First-principles data

Q: What does DFT-r2SCAN give for Mg2Ir3Zn6 [C2/m]?
A: The mean Bader charge (Mg) is 1.60 e, the mean Bader charge (Ir) is -1.42 e and the mean Bader charge (Zn) is 0.17 e.

Q: What does r2SCAN+U give for CaCoF5 [P21/c]?
A: The mean Bader charge (Ca) is 1.71 e, the mean Bader charge (Co) is 2.02 e and the mean Bader charge (F) is -0.75 e.